Computed values

Compound  Space group  Case  Method  Remark  Result
MoC  P-6m2  Re interstitial defect  PBEsol on r²SCAN geometries  not checked against measurements; it pushes an atom of Mo off its site  dissolution energy of Re, referenced to bulk Re 9.01 eV
ZrSi2  Cmcm  Ir substitutional on Zr, chemical potentials bounded by the elemental phases or spontaneous vacancy formation, competing compounds not considered  RPBE on r²SCAN geometries  not checked against measurements  Ir impurity formation energy in the Zr-rich limit, referenced to bulk Ir 2.10 eV; Ir impurity formation energy in the Si-rich limit, referenced to bulk Ir 0.44 eV
RuSi  Pm-3m  Li substitutional on Si, chemical potentials bounded by the elemental phases or spontaneous vacancy formation, competing compounds not considered  RPBE on r²SCAN geometries  not checked against measurements; may not be converged with the cell's size  Li impurity formation energy in the Ru-rich limit, referenced to bulk Li -1.13 eV; Li impurity formation energy in the Si-rich limit, referenced to bulk Li -0.66 eV
ZrN  Fm-3m  B trapped at a vacancy of Zr, B next to 3 N, including the vacancy's formation, B taken from α-rhombohedral B, removed Zr referred to the pure element  RPBE on rescaled r²SCAN geometries  not checked against measurements  energy of solution ΔE_sol (ZPE not included) 4.33 eV
Mo3Si  Pm-3n  Ir on Mo's site  optB86b-vdW on r²SCAN geometries  not checked against measurements  solution energy of Ir relative to bulk Ir and bulk Mo 0.87 eV
Ta5N6  P63/mcm  one O atom captured by the N monovacancy, O coordinated by 5 Ta and 1 N, vacancy formation energy included, O from H2O releasing H2, removed N referenced to elemental N  DFT-r2SCAN  not checked against measurements; the real crystal is probably full of vacancies, unlike this ideal one  energy of solution ΔE_sol (ZPE not included) 1.22 eV; E_sol (with ZPE) 0.99 eV
Ta2N  P-31m  Mg substitutional on Ta  optB86b-vdW on r²SCAN geometries  not checked against measurements  solution energy of Mg relative to bulk Mg and bulk Ta 1.08 eV
vitreous Ta3N5  -  one Ar atom, lowest-energy solute site in one amorphous cell, centred 2.13 Å from the nearest atom of the solute-free host, minimum solute–host separation r(Ar–N) = 2.63 Å  rev-vdW-DF2 on r²SCAN+rVV10 geometries  not checked against measurements; a learned potential made the glass  binding energy of the dissolved species in the host (free gas as zero, negative if bound) 1.48 eV
Ta4N5  I4/m  Ge on Ta's site, rich limits set by the pure elements or spontaneous vacancies, ignoring other compounds  PBEsol on r²SCAN geometries  not checked against measurements  Ge impurity formation energy in the Ta-rich limit, referenced to bulk Ge 4.58 eV; Ge impurity formation energy in the N-rich limit, referenced to bulk Ge 1.74 eV
Au atom dissolved interstitially in amorphous SiO2  -  q = +1, midgap Fermi level, mean over the most stable site in each supercell  r²SCAN+rVV10 on r²SCAN geometries  not checked against measurements; a learned potential made the glass  E_sol (ref. bulk Au) 3.02 eV; solution energy referenced to the isolated Au atom -0.80 eV
AuAl2  Fm-3m  Cd substitutional on Au  optB86b-vdW on r²SCAN geometries  not checked against measurements  solution energy of Cd relative to bulk Cd and bulk Au 2.13 eV
MoP  P-6m2  Cd substitutional on P  PBEsol on r²SCAN geometries  not checked against measurements  solution energy of Cd relative to bulk Cd and bulk P 3.97 eV